Q: What does r²SCAN+rVV10 give for monoclinic Mo₂VTe₆ (C2/m)?
A: The volume is 26 Å³ per atom.

Q: What does GGA-PBEsol give for tetragonal CaIrAl₄Si₂ (P4/mmm)?
A: The volume is 18 Å³ per atom.